Q: What does rVV10 give for Fe2P2N3Br3 (space group P1) (remark: doubtful: the gap is so narrow that the bands may be crossed or inverted)?
A: The computed E_g^dir is 0.236 eV.

Q: What does HSE03 give for Sb (space group R-3m)?
A: The computed band-gap energy is 0.00 eV.
Experiment gives Sb (amorphous) a band gap of 0.1 eV.

Task: estimate the r²SCAN result for Hf3GeO (space group No. 63) (remark: doubtful: two programs disagree under PBEsol).
Answer: imaginary refractive index (589 nm) 2.790 and imaginary refractive index (193 nm) 1.836

Task: estimate the r²SCAN result for SnMoS4 (space group I41md).
Answer: formation enthalpy -0.42 eV per atom

Task: estimate the GGA-PBEsol result for NbHf3O8 (space group No. 115).
Answer: cell volume per atom 10.7 Å3/atom

Q: What does r²SCAN+D3(BJ) give for C4H12Br4FeP (space group No. 216) (+1% isotropic strain within the (001) plane)?
A: The cell volume per atom is 15.3 Å3/atom.

Task: estimate the r²SCAN result for Sn5Pb4Si3 (space group P3m1) (at 1 GPa).
Answer: cell parameter a 4.474 Å, unit cell dimension c 22.39 Å, ρ_calc 6.447 g/cm3, mean NN distance 2.700 Å, shortest Pb–X distance (X in the first shell) 2.695 Å and largest Pb–ligand distance in the first coordination shell 2.977 Å

Task: estimate the EAM (force field) result for Al2CuTi2 (space group No. 160) (-1% [0001] uniaxial strain).
Answer: elastic strain energy 0.535 meV atom⁻¹ and σ (uniaxial, tension positive) -1.056 GPa